Simulation summary

r²SCAN+rVV10 predicts that LiMo3Se3 (space group Imma) has a volume of 20.4 Å³ per atom.

DFT (r2SCAN) predicts that Heusler LuPd₂In (space group Fm3̄m) has a volume of 18.5 Å³ per atom.

DFT (r2SCAN) predicts that Na₂Pt (space group I4/mcm) has a volume of 22.9 Å³ per atom.

r²SCAN+rVV10 predicts that La₂NiIrC₄ (space group Pmm2) has a magnetic moment of 0.00 μB per atom.

hybrid DFT (HSE06) gives Ca3WO6 (space group P21/c) an electronic permittivity of 3.79, a lowest optical vibration at Γ of 77 cm⁻¹, a highest vibration at Γ, with the longitudinal shift of 830 cm⁻¹ and a mean frequency of the polar vibrations of 124 cm⁻¹.

DFT (r2SCAN) predicts that Sr₂TiGeO₆ (space group P4/mmm) has a volume of 11.5 Å³ per atom.

r²SCAN+rVV10 predicts that Rb₂TlAsF₆ (space group Fm3̄m) has a formation energy of -2.43 eV per atom.

DFT (r2SCAN) predicts that CsCrSbO₆ (space group Pmma) has a density of 4.07 g/cm³ and a cohesive energy of 4.44 eV/atom.

DFT (r2SCAN) predicts that MoSi₂O₇ (space group C2) has a density of 2.81 g/cm³, an energy above competing phases of 61 meV/atom and a cohesive energy of 6.06 eV/atom.

r²SCAN+D4 predicts that BiCdAsBr₂ (space group P3m1) has a magnetic moment of 0.00 μB per atom.

HSE06+D3 predicts that GaSeBr (space group P6₃mc) has a calculated band gap of 2.70 eV.

DFT (r2SCAN) gives GaSi₃P (space group Pmn2₁) a density of 3.04 g/cm³, an energy above competing phases of 26 meV/atom and a cohesive energy of 4.23 eV/atom.

r²SCAN+rVV10 gives Lu2CdTe4 (space group Fd-3m) (remark: without LO-TO splitting) a highest zone-center phonon of 166 cm⁻¹.

DFT (r2SCAN) predicts that SrCuPH (space group P4/nmm) has a density of 4.54 g/cm³, an energy above competing phases of 62 meV/atom, a cohesive energy of 3.51 eV/atom and a states at Fermi level of 0.37 per eV per atom.

vdW-DF-cx predicts that AcSeI (space group P4/nmm) has a formation energy of -1.83 eV per atom.

r²SCAN+rVV10 gives Hf₂In₃C (space group P3̄m1) a formation energy of -0.53 eV per atom.

DFT (r2SCAN) predicts that NiGeSe (space group Pca2₁) has a formation energy of -0.30 eV per atom.

hybrid DFT (HSE06) predicts that SbNS₂F₆ (space group C2/m) has a calculated least direct gap of 3.49 eV.

phonons alone in PBEsol, at 300 K predicts that YNi₂Be₃ (space group P6/mmm) has a mean free path of electrons at 300 K of 7.1 nm.

DFT (r2SCAN) predicts that KHgScTe₃ (space group Cmcm) has a formation energy of -1.01 eV per atom.

DFT-PBEsol gives SrAg₄As₂ (space group R3̄m) (compare: mixture) a band gap in PBEsol of 0.00 eV.

r²SCAN+rVV10 predicts that ordered MgIn₀.₅Al₀.₅Te₂ (space group I4̄2m) has a magnetic moment of 0.00 μB per atom.

r²SCAN+rVV10 predicts that 2H-lead iodide (space group P3̄m1) has a Fröhlich coupling α of the electrons of 2.13, a binding of the electrons' large polaron of 28.1 meV, a Fröhlich coupling α of the holes of 3.37, a binding of the holes' large polaron of 46.2 meV, a static permittivity behind the polarons of 16.6 and a mean energy of the longitudinal polar phonons of 13 meV.

a calculation of effective masses (r²SCAN on HSE06's structure, without spin-orbit coupling) predicts that Al₂TeO₆ (space group P3̄1m) has a hole mass in the lightest direction of 0.65 mₑ, a hole mass in the heaviest direction of 8.86 mₑ, a holes' distance to the next band at their edge of 0.60 eV, a least vertical distance from the electrons' band to the next, near its edge, in r2SCAN of 5.00 eV and a holes' least distance to the next band, among the states near their edge of 0.34 eV.